At the r2SCAN level, perovskite LaTmO₃ shows an EFG tensor eigenvalue Vzz for La of -15.1 ×10²¹ V/m², an EFG asymmetry parameter η at the La site of 0.45, a La quadrupolar coupling magnitude of 75.0 MHz and a frequency of the uppermost La NQR line of 15.7 MHz.
According to r2SCAN, HoFe4Al8 (space group I4/mmm) has a Fermi-level density of states of 0.47 per eV per atom.
According to r2SCAN, YCu5 (space group F-43m) has an ωp of 3.51 eV, a root-mean-square Fermi velocity of 3.44 ×10⁵ m/s and an electrical resistivity times electron MFP of 16.4 ×10⁻¹⁶ Ω m².
According to r2SCAN, SrMg₃Cu₈ (space group R3m, no. 160) has a nearest-neighbour Cu–Cu distance of 2.47 Å, a shortest Mg–Cu distance of 2.80 Å and a shortest Sr–Cu distance of 2.96 Å.
At the r2SCAN level, Pd₆Au₂BP (space group R-3, no. 148) shows a mean interband ε″ (800–2500 nm) of 33.
At the r2SCAN+rVV10 level, (C₄H₆O₂N₂)(C₂H₂O₄)·2H₂O (space group P-1, no. 2) shows an EFG tensor eigenvalue Vzz for N of -6.88 ×10²¹ V/m², an EFG asymmetry parameter η at the N site of 0.43, a N quadrupolar coupling magnitude of 3.40 MHz and a frequency of the uppermost N NQR line of 2.92 MHz.
At the r2SCAN level, SrRhZn3 (space group C2/m) shows an unscreened plasma energy of the conduction electrons of 4.02 eV, a smallest eigenvalue of the unscreened plasma frequency tensor of 2.18 eV, a lowest bulk plasmon energy of 11.09 eV, a LSPR quality factor −ε′/ε″ (λ = 633 nm) of 0.56, a solar-weighted absorptance of an optically thick sample of 36 % and a daylight transmission at 10 nm thickness of 37 %.
At the r2SCAN level, Ba₃Ho₂Cu₂PtO₁₀ (space group C2/m, no. 12) (remark: 4f levels left out; 4f moments left out) shows a hydrostatic pressure coefficient of the energy gap of 2.0 meV/GPa, a calculated dE_g/d ln V of -0.23 eV, a calculated logarithmic volume derivative of the minimum direct bandgap of -0.08 eV, a logarithmic volume derivative of the magnetic moment of 0.06 and a bulk modulus B of 117 GPa.